Simulation summary

arsenic monoselenide in Cmc2₁, at a pressure of 4.5 GPa | DFT (LDA) | density of states within about 0.4 eV of the Fermi level 0.374 states/eV per atom
Co4 Ga2 Mn1 V1 in R3m, R3m ordering, 75% unlike pairs | DFT-r2SCAN (remark: doubtful) | density of states within about 0.4 eV of the Fermi level 0.509 states/eV per atom | spin polarisation near the Fermi level 35.85 % | largest spin moment on one atom 3.302 μB | energy relative to the R-3m order with 100% unlike pairs 31.33 meV/atom
MoWCoNi2Si4 in C2, at 16 GPa | DFT-PBEsol | density of states within about 0.4 eV of the Fermi level 0.482 states/eV per atom
Mo1 Se8 Ta2 W1 in P6̄m2, ε = +1.6% along [112̄0], all other strain components zero | r2SCAN+D3(BJ) | density of states within about 0.4 eV of the Fermi level 0.352 states/eV per atom | energy relative to the unstrained cell 2.849 meV/atom | uniaxial stress, positive in tension 2.725 GPa
Au1 Mg2 Pt9 in P4/mmm | DFT-PBEsol | density of states within about 0.4 eV of the Fermi level 0.771 states/eV per atom | shear modulus (Hill average) 75.90 GPa | Young's modulus (Hill average) 204.8 GPa | elastic constant C11 295.1 GPa | elastic constant C12 197.7 GPa | elastic constant C13 188.9 GPa
Hf2 O8 Ti1 V1 in Pmm2, +1.6% strain applied along the [010] axis | DFT-r2SCAN | density of states within about 0.4 eV of the Fermi level 0.130 states/eV per atom | spin polarisation near the Fermi level 99.30 % | largest spin moment on one atom 1.033 μB | energy relative to the unstrained cell 2.677 meV/atom | uniaxial stress, positive in tension 4.433 GPa
Ca2V3O8 in C2/m | DFT-PBEsol | density of states within about 0.4 eV of the Fermi level 0.397 states/eV per atom | spin polarisation near the Fermi level 47.76 % | largest spin moment on one atom 0.674 μB
Ca1 Ni8 Sn4 Sr1 in I422, +2.4% equibiaxial strain in (110), other strain components zero | TPSS | density of states within about 0.4 eV of the Fermi level 0.794 states/eV per atom
Al1 Fe14 Si1 in Cmmm | DFT-HSE06 | density of states within about 0.4 eV of the Fermi level 0.403 states/eV per atom | spin polarisation near the Fermi level -43.91 % | largest spin moment on one atom 3.087 μB
Mn4 Nb1 W1 in P3̄m1 | DFT-PBEsol | density of states within about 0.4 eV of the Fermi level 1.369 states/eV per atom | shear modulus (Hill average) 101.5 GPa | Young's modulus (Hill average) 273.1 GPa | elastic constant C11 436.3 GPa | elastic constant C12 239.5 GPa | elastic constant C13 210.5 GPa
Ta2TiNb3C6 in P3m1 | optB88-vdW | density of states within about 0.4 eV of the Fermi level 0.454 states/eV per atom
Co8 Ta2 Ti1 W1 in P4̄m2 | N12 | density of states within about 0.4 eV of the Fermi level 1.609 states/eV per atom | spin polarisation near the Fermi level -10.36 % | largest spin moment on one atom 0.375 μB